compound  space group  functional  energy relative to the Pnma structure [meV/atom]
CaH₂ (calcium hydride)  P4₂/mnm  PBEsol+D3  186.8
AgTlTe  Cmcm  DFT (PBEsol)  8.73